Computed values

| compound | case | method | remark | In 1s BE shift (initial state only) vs. mean In BE of the defect-free film [eV] | initial-state indium 1s core-electron binding energy minus that of the same atom without the defect [eV] |
|---|---|---|---|---|---|
| amorphous phase of In-Ga-Zn-O with 2:1:2 cation stoichiometry | In atom (with a share of the trapped electrons; neighbours O at 2.17, 2.17, 2.37, 2.47 and 2.56 Å; nearest metal In at 2.79 Å; 3.9 Å from the defect) at an O vacancy holding one H (charge -1; as H on metal; the missing O was bonded to 1 In, 1 Ga and 1 Zn; nearest metals Ga at 1.9 Å, Zn at 1.9 Å, In at 2.2 Å, In at 3.5 Å and Ga at 3.5 Å) | r2SCAN | not checked against measurements; a learned potential made the glass; it may ionize in a larger cell; metals trap two of the electrons, and in HSE06 such forms are almost never as stable as charge +1; without the cell's charged background, about 0.2 eV higher per unit of positive charge; with the core hole its sign may differ | 0.17 | -0.32 |
| amorphous In-Ga oxide (In:Ga = 3:1) | In atom (bonded to 5 O; 3.68 Å from the defect) at an O vacancy (charge +2; the missing O was bonded to 3 In; nearest metals In at 2.2 Å, In at 2.3 Å, In at 2.3 Å, In at 3.6 Å and In at 3.6 Å) | r2SCAN | not checked against measurements; a learned potential made the glass; without the cell's charged background, about 0.2 eV higher per unit of positive charge; with the core hole its sign may differ | 0.14 | 0.36 |
| amorphous phase of In-Ga-Zn-O with 3:1:2 cation stoichiometry | In atom (with a share of the trapped electrons; neighbours O at 2.14, 2.18 and 2.28 Å; nearest metal Zn at 2.88 Å; 1.65 Å from the defect) at an O vacancy (charge 0; the missing O was bonded to 1 In and 3 Zn; nearest metals In at 1.7 Å, Zn at 2.0 Å, Zn at 2.3 Å, Zn at 2.5 Å and Zn at 3.4 Å) | r2SCAN | not checked against measurements; a learned potential made the glass; it may ionize in a larger cell; with the core hole its sign may differ | 0.35 | 0.35 |
| a-InGaZnO4 (low density, 4.75 g/cc) | In atom (with a share of the trapped electrons; neighbours O at 2.09, 2.15 and 2.18 Å; nearest metal Zn at 2.79 Å; 1.62 Å from the defect) at an O vacancy (charge 0; the missing O was bonded to 1 In, 1 Ga and 1 Zn; nearest metals In at 1.6 Å, Ga at 1.7 Å, Zn at 1.8 Å, In at 3.7 Å and Zn at 4.0 Å) | r2SCAN | not checked against measurements; a learned potential made the glass; with the core hole its sign may differ | 0.73 | 0.29 |
| amorphous In-Ga-Zn oxide (In:Ga:Zn = 5:1:3) | In atom (neighbours O at 2.04, 2.07, 2.11, 2.17 and 2.56 Å; nearest metal Ga at 3.22 Å; 2.47 Å from the defect) at an O vacancy (charge +2; the missing O was bonded to 3 In; nearest metals In at 2.1 Å, In at 2.4 Å, In at 2.5 Å, Ga at 3.1 Å and Zn at 3.5 Å) | r2SCAN | not checked against measurements; a learned potential made the glass; without the cell's charged background, about 0.2 eV higher per unit of positive charge; with the core hole its sign may differ | 0.37 | 0.89 |
| amorphous phase of In-Ga-Zn-O with 4:1:1 cation stoichiometry | In atom (neighbours O at 2.06, 2.10, 2.10, 2.11 and 2.45 Å; nearest metal Ga at 3.01 Å; 2.39 Å from the defect) at an O vacancy (charge +2; the missing O was bonded to 3 In and 1 Ga; nearest metals In at 2.2 Å, In at 2.3 Å, In at 2.4 Å, Ga at 2.4 Å and In at 3.1 Å) | r2SCAN | not checked against measurements; a learned potential made the glass; without the cell's charged background, about 0.2 eV higher per unit of positive charge; with the core hole its sign may differ | 0.65 | 0.82 |
| amorphous phase of In-Ga-Zn-O with 2:1:1 cation stoichiometry | In atom (bonded to 5 O; 3.79 Å from the defect) at interstitial H (charge -1; as a hydroxyl; nearest metals Ga at 2.4 Å, In at 2.7 Å, In at 2.7 Å, In at 2.8 Å and In at 2.8 Å) | r2SCAN | not checked against measurements; a learned potential made the glass; metals trap two of the electrons, and in HSE06 such forms are almost never as stable as charge +1; without the cell's charged background, about 0.2 eV higher per unit of positive charge; with the core hole its sign may differ | -0.24 | -0.10 |
| amorphous phase of In-Ga-Zn-O with 5:1:6 cation stoichiometry | In atom (with a share of the trapped electrons; neighbours O at 2.14, 2.17, 2.19 and 2.46 Å; nearest metal Zn at 2.54 Å; 1.52 Å from the defect) at an O vacancy (charge 0; the missing O was bonded to 1 In and 3 Zn; nearest metals In at 1.5 Å, Zn at 1.5 Å, Zn at 2.4 Å, Zn at 2.9 Å and In at 3.5 Å) | r2SCAN | not checked against measurements; a learned potential made the glass; it may ionize in a larger cell; with the core hole its sign may differ | 0.05 | 0.46 |
| amorphous In2O3 | In atom (bonded to 5 O; 3.93 Å from the defect) at interstitial H (charge +1; as a hydroxyl; nearest metals In at 2.4 Å, In at 2.4 Å, In at 2.8 Å, In at 2.9 Å and In at 3.3 Å) | r2SCAN | not checked against measurements; a learned potential made the glass; without the cell's charged background, about 0.2 eV higher per unit of positive charge; with the core hole its sign may differ | 0.14 | 0.08 |
| amorphous indium-zinc oxide (1:1 In:Zn) | In atom (with a share of the trapped electrons; neighbours O at 2.08, 2.18, 2.33 and 2.57 Å; nearest metal Zn at 2.82 Å; 3.64 Å from the defect) at interstitial H (charge -1; as a hydroxyl; nearest metals Zn at 2.4 Å, Zn at 2.4 Å, Zn at 2.5 Å, In at 2.7 Å and In at 3.0 Å) | r2SCAN | not checked against measurements; a learned potential made the glass; it may ionize in a larger cell; metals trap two of the electrons, and in HSE06 such forms are almost never as stable as charge +1; without the cell's charged background, about 0.2 eV higher per unit of positive charge; with the core hole its sign may differ | 0.11 | 0.05 |
| amorphous indium-gallium oxide (1:2 In:Ga) | In atom (bonded to 6 O; 2.82 Å from the defect) at interstitial H (charge -1; as a hydroxyl; nearest metals In at 2.6 Å, In at 2.8 Å, Ga at 2.9 Å, Ga at 3.0 Å and Ga at 3.4 Å) | r2SCAN | not checked against measurements; a learned potential made the glass; metals trap two of the electrons, and in HSE06 such forms are almost never as stable as charge +1; without the cell's charged background, about 0.2 eV higher per unit of positive charge; with the core hole its sign may differ | 0.46 | 0.17 |
| amorphous phase of In-Ga-Zn-O with 4:2:3 cation stoichiometry | In atom (bonded to 6 O; 3.95 Å from the defect) at interstitial H (charge +1; as a hydroxyl; nearest metals In at 2.6 Å, In at 2.6 Å, In at 2.7 Å, Ga at 2.8 Å and In at 3.0 Å) | r2SCAN | not checked against measurements; a learned potential made the glass; without the cell's charged background, about 0.2 eV higher per unit of positive charge; with the core hole its sign may differ | -0.43 | 0.11 |
| amorphous phase of In-Ga-Zn-O with 3:1:1 cation stoichiometry | In atom (bonded to 5 O; 3.89 Å from the defect) at an O vacancy (charge 0; the missing O was bonded to 2 In and 1 Ga; nearest metals Ga at 1.6 Å, In at 1.9 Å, In at 2.6 Å, In at 3.5 Å and In at 3.7 Å) | r2SCAN | not checked against measurements; a learned potential made the glass; it may ionize in a larger cell; with the core hole its sign may differ | -0.23 | -0.04 |
| amorphous In-Ga-Zn oxide (In:Ga:Zn = 1:4:1) | In atom (bonded to 5 O; 3.93 Å from the defect) at interstitial H (charge -1; as a hydroxyl; nearest metals Ga at 2.4 Å, Ga at 2.5 Å, In at 2.6 Å, Ga at 2.7 Å and In at 2.9 Å) | r2SCAN | not checked against measurements; a learned potential made the glass; metals trap two of the electrons, and in HSE06 such forms are almost never as stable as charge +1; includes a lasting rearrangement of the glass; without the cell's charged background, about 0.2 eV higher per unit of positive charge; with the core hole its sign may differ | 0.08 | 0.07 |
| amorphous In-Ga-Zn oxide (In:Ga:Zn = 10:1:1) | In atom (bonded to 4 O; to 5 O without the defect; 2.33 Å from the defect) at an O vacancy holding two H (charge +2; as one H on metal and a hydroxyl; the missing O was bonded to 3 In; nearest metals In at 1.8 Å, In at 2.3 Å, In at 2.3 Å, In at 3.2 Å and In at 3.6 Å) | r2SCAN | not checked against measurements; a learned potential made the glass; without the cell's charged background, about 0.2 eV higher per unit of positive charge; with the core hole its sign may differ | 0.52 | 0.70 |